Calculated properties

We ran SCAN on orthorhombic Hf1 O12 Pb4 Ti1 Zr2 (Amm2) (remark: doubtful: it includes the strain energy of another functional's geometry) and found that its mixing enthalpy with respect to Pmm2 Pb2ZrTiO6 and Pmm2 Pb2ZrHfO6 is 4.373 meV per atom.